First-principles data

B3LYP run on ordered Cs0.5K0.5F (space group P4/mmm, #123) (remark: doubtful: it includes the strain energy of another functional's geometry) finished: ΔH_mix relative to CsF (Fm-3m) and KF (Fm-3m) = 58.52 meV/atom